DFT results

Within LDA, OsLiCl6 in P-1 (remark: doubtful: it includes the strain energy of another functional's geometry) is found to have a formation energy of -0.93 eV per atom.

GaRe2C in P6_3/mmc was studied in PBEsol, where its volume equals 12.3 Å³ per atom.

Within LDA+U, Mn2CaP2 in P-3m1 is found to have a computed band gap of 0.00 eV.

AlCu6Zr in P4/mmm was studied in MACE-MPA-0 (machine-learned potential) (remark: without LO-TO splitting), where its highest zone-center phonon frequency equals 264 cm⁻¹.

Within r2SCAN, Ru2CO in I4_1/amd is found to have a computed band gap of 0.00 eV.

Within LAK, ordered Ca2MgSb1.5As0.5 in Cm is found to have a hole mass (harmonic mean over directions) of 0.414 m_e.

GaPt5 in C2/m was studied in PBEsol, where its elastic Debye temperature equals 245.0 K.

Within HSE06, CdCsP in P6_3/mmc is found to have a computed band gap of 0.98 eV.